At the r²SCAN+rVV10 level, the (110) surface of Zn3BeTe4 [I-42m] (ending in ZnBeTe2 over Te, from the bulk band edges) shows a VBM depth below vacuum of 5.4 eV. At the hybrid DFT (HSE06) level, a N–H defect pair (N_Te–H_i) in ZnTe shows a pairing energy (positive = bound) for E_F at the VBM of 2.30 eV, a pairing energy (positive = bound) for E_F at midgap of 2.30 eV and a pairing energy (positive = bound) for neutral defects of 3.90 eV.